First-principles data

We ran GGA-PBEsol on orthorhombic CdBe3Se2Te2 (No. 42) and found that its mh* (harmonic average over directions) is 0.277 m_0, its Hill shear modulus is 33.02 GPa, its Young's modulus (Voigt–Reuss–Hill average) is 84.03 GPa, its largest normal-mode wavenumber at the simulation cell's Brillouin-zone center is 515.4 cm^-1, its ΔH_mix relative to Be2SeTe (P-4m2) and Cd2SeTe (P-4m2) is 39.20 meV per atom and its Poisson's ratio (Voigt–Reuss–Hill average) is 0.273.
We ran DFT-LDA on orthorhombic Al2STe2 (No. 44) and found that its mh* (harmonic average over directions) is 0.579 m_0.
We ran rVV10 on rhombohedral SnGe3Se2Te2 (No. 160) and found that its mh* (harmonic average over directions) is 0.272 m_0.
When rhombohedral Al4BP5 (No. 160) is calculated with r2SCAN+D3(BJ)-ATM, the mh* (harmonic average over directions) is 0.356 m_0.
We ran optB88-vdW on CaAl2P2 (R-3m) (remark: doubtful: the gap is so narrow that the bands may be inverted) and found that its mh* (harmonic average over directions) is 0.224 m_0.
We ran r2SCAN+D3(BJ)-ATM on monoclinic ZnCa3O4 (No. 6) (remark: doubtful) and found that its mh* (harmonic average over directions) is 1.618 m_0.
When tetragonal Al2InP2As (No. 119) is calculated with r²SCAN, the mh* (harmonic average over directions) is 0.283 m_0.
When monoclinic SiSTe (No. 14) is calculated with r2SCAN+D3(BJ) (remark: doubtful), the mh* (harmonic average over directions) is 1.428 m_0.
We ran r2SCAN+D3(BJ) on In2Ga2S3Se (Cm) and found that its mh* (harmonic average over directions) is 0.376 m_0.
When rhombohedral AlLuB2O6 (No. 148) is calculated with TM (remark: doubtful), the mh* (harmonic average over directions) is 1.290 m_0.
We ran r²SCAN on orthorhombic InIrS (No. 31) and found that its mh* (harmonic average over directions) is 0.566 m_0.
When Sb4S2Te3Se (Pm) is calculated with r2SCAN+D3(BJ), the mh* (harmonic average over directions) is 0.203 m_0, the largest normal-mode wavenumber at the simulation cell's Brillouin-zone center is 216.3 cm^-1 and the ΔH_mix relative to Sb2STe2 (R-3m) and Sb2SSe2 (R-3m) is 2.248 meV per atom.
We ran GGA-PBEsol on Pb3Cd2S5 (R-3m) and found that its mh* (harmonic average over directions) is 0.551 m_0.
We ran GGA-PBEsol on tetragonal LaNaGeO4 (No. 129) and found that its mh* (harmonic average over directions) is 1.608 m_0, its Hill shear modulus is 61.89 GPa, its Young's modulus (Voigt–Reuss–Hill average) is 159.7 GPa, its elastic tensor component C11 is 209.8 GPa and its elastic tensor component C12 is 106.2 GPa.
When cubic In2CaO4 (No. 227) is calculated with LAK (remark: doubtful), the mh* (harmonic average over directions) is 1.814 m_0.
We ran r²SCAN on K3H2F (Immm) and found that its mh* (harmonic average over directions) is 1.847 m_0.
We ran GGA-PBEsol on orthorhombic SrB2Se4 (No. 66) (remark: doubtful) and found that its mh* (harmonic average over directions) is 0.547 m_0.
We ran MS2 on Sr2ScSbO6 (C2/m) (remark: doubtful) and found that its mh* (harmonic average over directions) is 1.946 m_0.
We ran r²SCAN on triclinic Ag2AcBSeS3 (No. 1) and found that its mh* (harmonic average over directions) is 0.433 m_0 and its ΔH_mix relative to AcAg2BS4 (I222) and AcAg2BSe4 (I222) is 3.815 meV per atom.
When beta-SrCN2 (under an applied pressure of 6 GPa) is calculated with GGA-PBEsol, the mh* (harmonic average over directions) is 0.787 m_0.
When cubic ordered Hg0.75Mg0.25S (No. 215) is calculated with GGA-PBEsol, the mh* (harmonic average over directions) is 0.156 m_0, the Hill shear modulus is 16.05 GPa, the Young's modulus (Voigt–Reuss–Hill average) is 44.16 GPa, the elastic tensor component C11 is 70.91 GPa and the elastic tensor component C12 is 53.51 GPa.
When monoclinic SrGeS2 (No. 6) is calculated with GGA-PBEsol, the mh* (harmonic average over directions) is 0.469 m_0, the Hill shear modulus is 30.45 GPa, the Young's modulus (Voigt–Reuss–Hill average) is 75.67 GPa, the Poisson's ratio (Voigt–Reuss–Hill average) is 0.242 and the longitudinal sound speed in the polycrystalline material is 4.648 km/s.
We ran MVS on trigonal SnBaSeO6 (No. 149) (remark: doubtful) and found that its mh* (harmonic average over directions) is 6.597 m_0.
We ran GGA-PBEsol on orthorhombic ordered La2Se1.5S1.5 (No. 26) and found that its mh* (harmonic average over directions) is 0.623 m_0, its Hill shear modulus is 32.99 GPa, its Young's modulus (Voigt–Reuss–Hill average) is 85.55 GPa, its largest normal-mode wavenumber at the simulation cell's Brillouin-zone center is 274.0 cm^-1, its ΔH_mix relative to La2S3 (Pnma) and La2Se3 (Pnma) is 12.51 meV per atom and its Poisson's ratio (Voigt–Reuss–Hill average) is 0.297.